BaNiN in Pnma / HSE / calculated band gap 0.46 eV